| Compound | Space group | Case | Functional | Remark | Result |
|---|---|---|---|---|---|
| AgCuAuI2Br2 | Ama2, orthorhombic | - | r²SCAN | - | D_calc 5.979 g/cm³; ⟨dNN⟩ 2.582 Å; unit-cell edge length a 8.199 Å; length of lattice vector b 8.547 Å; c 12.40 Å |
| AgLuS2 | R-3m, rhombohedral | - | r²SCAN | doubtful | direction-averaged hole mass mh (harmonic mean) 0.371 m_e |
| Ag3Cu3Pt | Cmcm, orthorhombic | +1% biaxial strain in the (100) plane | PBEsol | - | average DOS within approximately ±0.4 eV of the Fermi level 0.304 states/eV per atom; strain energy 1.559 meV atom⁻¹; average in-plane stress (tensile positive) 1.634 GPa |
| InAlSe3 | Cmc21, orthorhombic | - | vdW-DF-cx | doubtful: it includes the strain energy of another functional's geometry | formation energy from the elements -0.7 eV atom⁻¹ |
| CrRuCo4Al2 | R-3m | - | SevenNet-0 (machine-learned potential) | without LO-TO splitting | top zone-centre optical mode 325 cm⁻¹ |
| Li3BiO4 | I-43m, cubic | on the lattice of Li3NbO4 | r²SCAN | - | G_Hill 63.08 GPa; modulus of elasticity (Hill average) 163.9 GPa; elastic stiffness c11 196.1 GPa; elastic stiffness c12 105.7 GPa; elastic stiffness c44 78.84 GPa |
| LuCuO2 | P63/mmc, hexagonal | - | MACE-MPA-0 (machine-learned potential) | - | V/N 15 Å³/atom |
| CO2-III | Cmce | - | BEEF-vdW | - | direction-averaged hole mass mh (harmonic mean) 3.526 m_e |